Calculated properties

crystal	space group	system	method	remark	result
PoGa2Se4	I4/m	-	TASK	-	harmonic average of the effective mass of holes over crystal directions 0.997 m₀
TaZnGe$_{2}$	P4/nmm	-	r²SCAN+SOC	-	average volume per atom 16.1 Å³ per atom
Ta2Co	I4/mcm	-1% biaxial strain in the (001) plane	EAM (force field)	without LO-TO splitting	ω$_{max}$(Γ) 297 1/cm
In$_{4}$Co$_{4}$BiSb$_{3}$	P$\bar{4}$3m	uniaxially strained by -1% along [110]	PBEsol	-	N(E) within ~0.4 eV of E$_{F}$ 0.741 states/eV per atom; ΔE vs. the undeformed cell 0.642 meV/atom; σ$_{uniaxial}$ (tensile > 0) -1.022 GPa
ZrV$_{2}$C$_{2}$	R$\bar{3}$m	-	PBEsol+DMFT	-	maximum PM-phase persistent d-shell moment 0.119 μ_B; largest instantaneous d-shell moment m$_{inst}$ 1.752 μ_B; effective mass enhancement 1.185
InAl5N6	P31m	-	r2SCAN	-	total (electronic + ionic) dielectric constant 8.9
BaSrAu4	Immm	-	MACE-MPA-0 (machine-learned potential)	-	modulus of rigidity (Hill average) 14.96 GPa; Young's modulus E in the Hill approximation 40.35 GPa; Voigt-Reuss-Hill Poisson ratio ν$_{VRH}$ 0.349; speed of sound (longitudinal, polycrystalline) 2.542 km s⁻¹; polycrystalline shear wave velocity 1.225 km s⁻¹; Debye temperature from elastic constants 134.8 K
Cu$_{3}$AuAg$_{8}$	C2/m	-	PBEsol	-	ΔH$_{f}$ 0.06 eV atom⁻¹
Rb$_{2}$SeI$_{4}$	I4/mmm	-	PBEsol	without LO-TO splitting	ω$_{max}$(Γ) 154 1/cm
Mg$_{2}$Pt$_{5}$Cu	I4/mmm	-	PET-OMAD-S (machine-learned potential)	-	c$_{44}$ 102.7 GPa; Voigt-Reuss-Hill Poisson ratio ν$_{VRH}$ 0.311; speed of sound (longitudinal, polycrystalline) 4.225 km s⁻¹; polycrystalline shear wave velocity 2.212 km s⁻¹; Debye temperature from elastic constants 301.2 K
Sr$_{2}$WCO$_{6}$	P$\bar{1}$	-	MACE-MPA-0 (machine-learned potential)	-	average volume per atom 12.2 Å³ per atom
Cs$_{2}$AgPbF$_{6}$	Fm$\bar{3}$m	-	SevenNet-l3i5 (machine-learned potential)	-	average volume per atom 20.7 Å³ per atom
InBSb$_{2}$	P$\bar{4}$m2	uniaxially strained by -1% along [100]	r2SCAN	-	N(E) within ~0.2 eV of E$_{F}$ 0.080 states/eV per atom; ΔE vs. the undeformed cell 0.720 meV/atom; σ$_{uniaxial}$ (tensile > 0) -0.844 GPa
ZrPdNiGe	F$\bar{4}$3m	-	HSE06	-	computed band gap 0.00 eV
TiAg$_{3}$	P6$_{3}$/mmc	+2% biaxial (0001) strain at constant perpendicular cell length	PBEsol+DMFT	-	maximum PM-phase persistent d-shell moment 0.937 μ_B; largest instantaneous d-shell moment m$_{inst}$ 1.880 μ_B; effective mass enhancement 1.722
ZrMo2C	P63/mmc	-	r2SCAN	-	ΔH$_{f}$ -0.06 eV atom⁻¹
Cd$_{3}$Cu	P4/mmm	-	PET-OMAD-S (machine-learned potential)	-	softest optical mode frequency at q = 0 (negative if unstable) 57.73 1/cm
In2GaAl2Sb5	R3m	-	HSE12	-	computed band gap 0.83 eV
Fr2LuAgBr6	Fm-3m	+0.75% uniaxial strain along [110]	r2SCAN	-	ρ$_{calc}$ 5.668 g/cm^3; avg. NN distance r$_{NN}$ 2.997 angstrom; shortest Ag–neighbor distance in the first coordination shell 2.854 angstrom; longest Ag bond length in the first coordination shell 2.881 angstrom; mean strain normal to the load axis -0.246 %
Hg$_{3}$In$_{3}$As$_{2}$PSe$_{3}$	Cm	+1.5% equibiaxial strain in (010)	r²SCAN+D3(BJ)-ATM	-	computed band gap 0.00 eV
YCuIn5	P4/mmm	-	r2SCAN	-	N(E) within ~0.2 eV of E$_{F}$ 0.377 states/eV per atom
LiInSn2O6	R3	-	HSE06	-	computed direct gap E$_{g}$,dir 3.420 eV
CaCo$_{2}$Si$_{2}$	I4/mmm	-2.4% equibiaxial strain in (001)	PBEsol+DMFT	-	computed band gap 0.00 eV
Sn$_{2}$CGe	P6$_{3}$mc	-3.6% equibiaxial strain in (10$\bar{1}$0)	HSEsol	-	N(E) within ~0.2 eV of E$_{F}$ 0.102 states/eV per atom; ΔE vs. the undeformed cell 31.24 meV/atom; avg. in-plane stress (+ = tension) -6.996 GPa